crystal & symmetry & system & observed & theory & remark & result \\
\hline
Rb$_{2}$CuRhBr$_{6}$ & No. 225 & - & - & r2SCAN+rVV10 & - & net spin moment 0.00 Bohr magnetons per atom \\
UPtB$_{4}$ & No. 65 & - & - & r²SCAN & - & density ρ 12.36 g cm⁻³; formation energy with respect to competing phases 143 meV/atom; cohesive energy 6.38 eV per atom; Fermi-level density of states 0.46 per eV per atom \\
Ti2VFeAs2 & Immm & - & - & r²SCAN & - & maximum magnetic moment on an individual atom 2.37 Bohr magnetons; μ_0M_s 0.00 T; spin polarization ratio at the Fermi energy (absolute value) 0.0 %; magnetic energy difference ΔE = E$_{other}$ − E$_{FM}$ (lowest-energy other order) -27.2 meV per magnetic atom \\
Rb$_{2}$Mg$_{2}$AsP & No. 187 & - & - & r2SCAN+rVV10 & - & formation energy -0.66 eV per atom \\
Y$_{3}$Cu$_{2}$BeAl$_{3}$ & No. 189 & - & - & r²SCAN & - & K$_{0}$ 87 GPa \\
YScSi2 & Amm2 & - & - & r²SCAN & - & density ρ 3.95 g cm⁻³; formation energy with respect to competing phases 32 meV/atom; cohesive energy 5.22 eV per atom; Fermi-level density of states 0.50 per eV per atom \\
K$_{3}$Eu$_{2}$TaO$_{6}$ & No. 12 & - & - & r²SCAN & - & density ρ 6.00 g cm⁻³; cohesive energy 5.28 eV per atom \\
Ag2TiBr6 & R-3 & - & - & r2SCAN+rVV10 & - & net spin moment 0.00 Bohr magnetons per atom \\
Cs$_{2}$Li$_{3}$Mn$_{3}$O$_{8}$ & No. 22 & - & - & r2SCAN+U & the magnetic order is undecided & maximum magnetic moment on an individual atom 3.02 Bohr magnetons; μ_0M_s 0.07 T; magnetic energy difference ΔE = E$_{other}$ − E$_{FM}$ (lowest-energy other order) -138 meV per magnetic atom \\
Li$_{4}$GeS$_{4}$ & No. 137 & - & - & r²SCAN & - & net spin moment 0.00 Bohr magnetons per atom \\
LiTaN$_{2}$ & No. 141 & spin polarization neglected & - & r²SCAN & - & density ρ 8.92 g cm⁻³; cohesive energy 6.05 eV per atom \\
ilmenite-type MgTiO$_{3}$ & - & - & band gap = 3.7 eV (298 K) & evGW0 from r2SCAN & - & smallest direct gap from eigenvalue self-consistent GW0 6.44 eV \\
SrLa$_{3}$Fe$_{4}$O$_{12}$ & No. 11 & - & - & r2SCAN+U & the magnetic order is undecided & net spin moment 0.00 Bohr magnetons per atom \\
Li$_{2}$Nd$_{2}$CS$_{2}$ & No. 166 & - & - & GGA-PBE & - & density ρ 4.72 g cm⁻³; formation energy with respect to competing phases 12 meV/atom \\
Si3H(NH2)NCl7 & P1 & - & - & HSE & - & calculated band gap 6.49 eV \\
RbLi4Br5 & I-4 & - & - & r2SCAN+rVV10 & - & formation energy -1.73 eV per atom \\
LiNi$_{2}$AlO$_{6}$ & No. 162 & spin polarization neglected & - & r²SCAN & - & calculated smallest direct gap 1.97 eV \\
Cu2ZnB2S5 & P1 & compare: mixture & - & BEEF-vdW & - & BEEF-vdW formation energy -0.401 eV per atom; σ(ΔE$_{f}$) over the BEEF-vdW ensemble 0.097 eV per atom; spread in the energy relative to the mixture of competing phases 5 meV/atom; fraction of the ensemble in which it is lower in energy than the mixture of competing phases 0.0 % \\
L12 Mg$_{3}$Sn & - & - & - & r²SCAN & metallic, and in good metals electrons carry most of the heat & Debye sound velocity 3.11 km s⁻¹; fastest elastic wave speed in any crystal direction 5.12 km s⁻¹; minimum sound velocity over all directions 2.63 km s⁻¹; characteristic acoustic impedance of the polycrystalline material 17.6 MRayl; Cahill minimum thermal conductivity κ$_{min}$ at 300 K 0.69 W/m·K \\
Y2GeS4 & Fd-3m & - & - & r²SCAN & - & density ρ 3.49 g cm⁻³; formation energy with respect to competing phases 100 meV/atom; cohesive energy 5.13 eV per atom \\
Mn$_{2}$Cr$_{3}$O$_{8}$ & No. 12 & - & - & r2SCAN+U & - & net spin moment 1.23 Bohr magnetons per atom \\
Cs2H17 & P3 & - & - & r²SCAN & - & density ρ 1.64 g cm⁻³; formation energy with respect to competing phases 22 meV/atom; cohesive energy 2.19 eV per atom \\
Na2ZrBr6 & P21/c & - & - & HSE & - & calculated band gap 3.89 eV \\
MoPtGa$_{3}$Al$_{3}$ & No. 65 & - & - & r²SCAN & - & net spin moment 0.00 Bohr magnetons per atom \\
Cs2Zn3SnP4 & Cm & - & - & HSEsol & - & calculated band gap 0.73 eV \\
PrMnGeO$_{5}$ & No. 2 & - & - & r2SCAN+U & - & volume per atom 12.6 Å³/atom \\
Zn$_{3}$FeS$_{4}$ & No. 115 & - & - & r²SCAN & - & maximum magnetic moment on an individual atom 3.22 Bohr magnetons; μ_0M_s 0.00 T; magnetic energy difference ΔE = E$_{other}$ − E$_{FM}$ (lowest-energy other order) -169 meV per magnetic atom \\
YFe$_{4}$B$_{8}$ & No. 69 & spin polarization neglected & - & r²SCAN & - & formation energy 0.00 eV per atom \\
MnCrTi$_{2}$O$_{6}$ & No. 1 & - & - & r2SCAN+U & - & density ρ 4.59 g cm⁻³; formation energy with respect to competing phases 44 meV/atom \\
Ti$_{4}$H$_{3}$ & No. 220 & - & - & GGA-PBEsol & - & net spin moment 0.00 Bohr magnetons per atom \\
LiAgO$_{2}$ & No. 11 & - & - & HSE & - & calculated smallest direct gap 2.45 eV \\
Sr5Cr5O14 & R-3m & - & - & r2SCAN+U & - & formation energy -2.68 eV per atom \\